Calculated properties

Crystal & Space group & Method & Remark & Result \\
\hline
In2Ni9Ho & #127 & DFT-r2SCAN & - & mean Bader basin volume (Ho) 15.3 Å³; mean Bader basin volume (Ni) 12.5 Å³; mean Bader basin volume (In) 16.1 Å³ \\
PtY2SrO5 & #127 & DFT-r2SCAN & - & shear modulus 47.8 GPa; Young's modulus 129 GPa; Poisson ratio 0.35; density 7.34 g/cm³; hydrostatic bulk modulus 147 GPa; universal anisotropy index 1.7 \\
Sr2IrZn3Ge4 & P-4m2 & DFT-r2SCAN & - & theoretical band gap with spin-orbit coupling 0.00 eV \\
FeNi4Rh4 & I4/mmm & DFT-r2SCAN & - & permittivity at 633 nm (ε1) -17; permittivity at 633 nm (ε2) 30 \\
LiBa2AuBi2 & P-6m2 & r2SCAN+rVV10 & - & nearest neighbours (Au–Bi) 2.85 Å; nearest neighbours (Li–Bi) 2.85 Å; nearest neighbours (Ba–Au) 3.66 Å \\
CaLaMg10 & Pmmm & DFT-r2SCAN & - & elastic constant (C44) 21.0 GPa; elastic constant (C55) 27.9 GPa; elastic constant (C66) 28.8 GPa \\
V6WMo & Amm2 & DFT-r2SCAN & - & plasma frequency 4.63 eV; rms Fermi velocity 3.21 ×10⁵ m/s; resistivity times mean free path 8.04 ×10⁻¹⁶ Ω m²; lowest plasma frequency 3.25 eV; highest plasma frequency 6.05 eV; resistivity times mean free path along best axis 4.90 ×10⁻¹⁶ Ω m² \\
Ca2Au8Sn & C2/m & DFT-r2SCAN & - & mean Bader basin volume (Ca) 13.2 Å³; mean Bader basin volume (Au) 22.0 Å³; mean Bader basin volume (Sn) 23.2 Å³ \\
Al5CrSc & #123 & DFT-r2SCAN & - & plasma frequency 3.42 eV; rms Fermi velocity 4.54 ×10⁵ m/s; resistivity times mean free path 21.2 ×10⁻¹⁶ Ω m²; lowest plasma frequency 1.92 eV; highest plasma frequency 3.96 eV; resistivity times mean free path along best axis 16.3 ×10⁻¹⁶ Ω m² \\
BaPdBi2 & Cmmm & r2SCAN+rVV10 & - & bulk modulus 52 GPa \\
ZrLaP2 & #166 & DFT-r2SCAN & - & states at the Fermi level per eV per atom of its element (La 5d) 0.37; states at the Fermi level per eV per atom of its element (La 4f) 0.12; states at the Fermi level per eV per atom of its element (Zr 4d) 0.78; states at the Fermi level per eV per atom of its element (P 3p) 0.11 \\
SnCsIF2 & #6 & r2SCAN+rVV10 & - & theoretical least direct gap 3.13 eV; theoretical band gap with spin-orbit coupling 3.06 eV \\
AgMnP2O7 & P21/c & r2SCAN+U & - & volume 11.9 Å³/atom \\
Rh2Co & #8 & DFT-r2SCAN & - & nearest neighbours (Co–Rh) 2.54 Å; nearest neighbours (Rh–Rh) 2.59 Å \\
Zn12Zr & #139 & DFT-r2SCAN & - & interband ε2 (0.5 eV) 53; interband ε2 (0.75 eV) 40; interband ε2 (1 eV) 31; interband ε2 (1.25 eV) 27; interband ε2 (1.5 eV) 26; interband ε2 (2 eV) 27 \\
Zn2Pd4HfMg & #123 & DFT-r2SCAN & metallic, and in good metals electrons carry most of the heat & bulk over shear modulus 5.22; longitudinal sound speed 4.21 km/s; transverse sound speed 1.65 km/s; mean sound speed 1.87 km/s; Debye temperature 223 K; minimum lattice thermal conductivity 0.68 W/(m K) \\
Ga2ZnHf6 & #189 & DFT-r2SCAN & - & wavelength (dip in reflectance) 570 nm; reflectance (dip in reflectance) 54 % \\
Ga2Au2ZrHf & #187 & DFT-r2SCAN & - & elastic constant (C11) 249 GPa; elastic constant (C12) 130 GPa; elastic constant (C13) 89.8 GPa; elastic constant (C33) 185 GPa; elastic constant (C44) 80.1 GPa \\
Ga3Pt4ScCa2 & #115 & DFT-r2SCAN & - & unscreened plasma energy of free electrons 3.27 eV; least unscreened plasma energy over polarisations 2.56 eV; lowest plasmon 12.90 eV; plasmonic quality −ε1/ε2 at 633 nm 0.40; sunlight absorbed by an opaque piece 41 %; daylight through a 10 nm film 35 % \\
CoTi6N & #2 & DFT-r2SCAN & - & quadrupole coupling size (N) 0.557 MHz; highest NQR line (N) 0.538 MHz \\
Cu2Ag2AsO6 & #12 & r2SCAN+U & - & formation energy -0.80 eV/atom \\
Pd5YCaP2 & #123 & DFT-r2SCAN & - & states at the Fermi level per eV per atom of its element (Ca 3d) 0.077; states at the Fermi level per eV per atom of its element (Y 4d) 0.27; states at the Fermi level per eV per atom of its element (Pd 4d) 0.13; states at the Fermi level per eV per atom of its element (P 3p) 0.18 \\
alpha-lead tetrafluorostannate & - & r2SCAN+rVV10 & - & distance to the next valence band 0.33 eV \\
Ga2Y3Ge3 & #108 & DFT-r2SCAN & - & field gradient Vzz (Ga) 2.79 ×10²¹ V/m²; field gradient's asymmetry (Ga) 0.32; quadrupole coupling size (Ga) 11.5 MHz; highest NQR line (Ga) 5.87 MHz \\